First-principles data

compound; space group; theory; magnetization M [μ_B/atom]
MgVO2; R-3m; r2SCAN+U; 0.0